First-principles data

According to SevenNet-l3i5 (machine-learned potential), thortveitite (Sc2Si2O7) [C2/m] (-1% biaxial strain in the (001) plane) has an E(ε) − E(0) of 1.701 meV/atom and a mean in-plane normal stress in the tension-positive convention of -2.322 GPa.
At the PET-OMat-S+D3(BJ) (machine-learned potential) level, β-Si₃N₄ ((0001) biaxial strain, ε = +1.5%) shows an E(ε) − E(0) of 7.757 meV/atom and a mean in-plane normal stress in the tension-positive convention of 7.854 GPa.
At the PBEsol level, VTiGe₄ [F222] ((001) biaxial strain, ε = -2.4%) (remark: doubtful) shows an E(ε) − E(0) of 14.83 meV/atom.
At the PBE level, Ga₂AlIn₃P₃As₃ [P31m] ((0001) biaxial strain, ε = +0.5%) shows an E(ε) − E(0) of 0.501 meV/atom and a mean in-plane normal stress in the tension-positive convention of 0.634 GPa.
According to PBEsol, In₄P₃As [Amm2] (under uniaxial strain of +2% in the [001] direction) has an E(ε) − E(0) of 1.793 meV/atom and a uniaxial normal stress (compression negative) of 1.137 GPa.
At the LDA level, WRuO₅ [Amm2] (+1.5% (100) biaxial strain, out-of-plane dimension fixed) (remark: doubtful: it includes the strain energy of another functional's geometry) shows an E(ε) − E(0) of 16.55 meV/atom.
At the PET-OMAD-S (machine-learned potential) level, Sn₂Ge₅Si₅ [P1] (applied [010]–[001] shear of +1.5%) shows an E(ε) − E(0) of 0.406 meV/atom and a shear stress τ of 0.369 GPa.
At the PBE level, GaIn₂AlN₂As₂ [P2] (under uniaxial strain of -1.6% in the [010] direction) shows an E(ε) − E(0) of 0.709 meV/atom and a uniaxial normal stress (compression negative) of -0.853 GPa.
According to r2SCAN, benitoite (TiBaSi₃O₉) (+1% (101̄0) biaxial strain, out-of-plane dimension fixed) has an E(ε) − E(0) of 2.101 meV/atom and a mean in-plane normal stress in the tension-positive convention of 2.850 GPa.
According to GFN1-xTB (tight binding), In₈P₆AsSb [Cm] (applied [001]–[010] shear of +1.12%) has an E(ε) − E(0) of -2.401 meV/atom and a shear stress τ of 0.130 GPa.
At the optB86b-vdW level, a 2D sheet of GaInS₂ (biaxially strained in plane by -1%) shows an E(ε) − E(0) of 1.975 meV/atom and a mean in-plane 2D stress (positive = tensile) of -0.945 N/m.
At the PBEsol level, 4H-SiC ((112̄0) biaxial strain, ε = +2%) shows an E(ε) − E(0) of 13.73 meV/atom and a mean in-plane normal stress in the tension-positive convention of 10.40 GPa.
According to GFN1-xTB (tight binding), WS₂ [P6₃/mmc] ((0001) biaxial strain, ε = -2%) has an E(ε) − E(0) of 10.64 meV/atom and a mean in-plane normal stress in the tension-positive convention of -5.170 GPa.
At the PBE+D3(BJ) level, Pb₂TiS₆ [P3̄m1] ((0001) biaxial strain, ε = +1.5%) shows an E(ε) − E(0) of 3.568 meV/atom and a mean in-plane normal stress in the tension-positive convention of 1.704 GPa.
According to PBEsol, rutile TiO₂ [P4₂/mnm] (ε = +1.5% along [001], all other strain components zero) has an E(ε) − E(0) of 3.537 meV/atom and a uniaxial normal stress (compression negative) of 7.159 GPa.
At the LDA level, TiZrO₄ [I4̄m2] (under uniaxial strain of -2.4% in the [110] direction) shows an E(ε) − E(0) of 3.089 meV/atom and a uniaxial normal stress (compression negative) of -3.153 GPa.
At the rigid-ion Morse (force field) level, SnZr₂SrBa₂O₉ [P3m1] ((0001) biaxial strain, ε = -2%) shows an E(ε) − E(0) of 11.28 meV/atom and a mean in-plane normal stress in the tension-positive convention of -6.444 GPa.
At the PBEsol level, In2GaN3 [Pm] (-2.4% uniaxial strain along [010]) shows an E(ε) − E(0) of 4.726 meV/atom and a uniaxial normal stress (compression negative) of -4.457 GPa.
At the SevenNet-l3i5 (machine-learned potential) level, SnSi3C4 [Amm2] (+0.8% uniaxial strain along [100]) shows an E(ε) − E(0) of 0.719 meV/atom and a uniaxial normal stress (compression negative) of 2.422 GPa.
According to PBE+D3(BJ), Al₂SeS [P6̄m2] ((0001) biaxial strain, ε = +1.6%) has an E(ε) − E(0) of 4.288 meV/atom and a mean in-plane normal stress in the tension-positive convention of 1.868 GPa.
At the PBEsol level, AlGaO₃ [Cm] ((001) biaxial strain, ε = -2%) shows an E(ε) − E(0) of 8.878 meV/atom and a mean in-plane normal stress in the tension-positive convention of -6.755 GPa.
At the PBE level, SnSiGe₂ [P4̄m2] (under uniaxial strain of +1.2% in the [001] direction) shows an E(ε) − E(0) of 0.759 meV/atom and a uniaxial normal stress (compression negative) of 0.866 GPa.
According to PET-OMat-S (machine-learned potential), InGaZnO4 [R3m] (+2.25% shear strain between [0001] and [1-100]) has an E(ε) − E(0) of 1.162 meV/atom and a shear stress τ of 1.348 GPa.
According to MACE-MPA-0 (machine-learned potential), Pb2Si [Imm2] (+0.75% uniaxial strain along [100]) has an E(ε) − E(0) of 0.141 meV/atom and a uniaxial normal stress (compression negative) of 0.183 GPa.
At the PET-OMat-S (machine-learned potential) level, NiNb₂Ti₅Si₈ [Pm] ((001) biaxial strain, ε = +2%) shows an E(ε) − E(0) of 8.733 meV/atom and a mean in-plane normal stress in the tension-positive convention of 4.502 GPa.
According to LAK, a sheet of WMo3SSe7 (+1% biaxial strain in its plane) has an E(ε) − E(0) of 2.630 meV/atom and a mean in-plane 2D stress (positive = tensile) of 1.392 N/m.
At the PET-OMAD-S (machine-learned potential) level, TaAlO₄ [C2/m] ((001) biaxial strain, ε = -1.2%) shows an E(ε) − E(0) of 4.297 meV/atom and a mean in-plane normal stress in the tension-positive convention of -4.935 GPa.
According to MACE-MPA-0 (machine-learned potential), alpha-Mn₂O₃ [Ia3̄] (ε = +1.5% along [001], all other strain components zero) has an E(ε) − E(0) of 1.387 meV/atom and a uniaxial normal stress (compression negative) of 2.686 GPa.
At the SCAN level, cubic BAs [F4̄3m] ((001) biaxial strain, ε = +1%) shows an E(ε) − E(0) of 2.540 meV/atom and a mean in-plane normal stress in the tension-positive convention of 3.207 GPa.
At the PBE+D3 level, zinc-blende AlSb ((001) biaxial strain, ε = -1.5%) shows an E(ε) − E(0) of 3.630 meV/atom and a mean in-plane normal stress in the tension-positive convention of -1.316 GPa.
At the PET-MAD-S 1.6 (machine-learned potential) level, Zr₂CN [C2/m] (+3.6% (001) biaxial strain, out-of-plane dimension fixed) shows an E(ε) − E(0) of 50.77 meV/atom and a mean in-plane normal stress in the tension-positive convention of 16.30 GPa.
At the GFN1-xTB (tight binding) level, InN [F4̄3m] ((111) biaxial strain, ε = +2%) shows an E(ε) − E(0) of 5.372 meV/atom and a mean in-plane normal stress in the tension-positive convention of 2.542 GPa.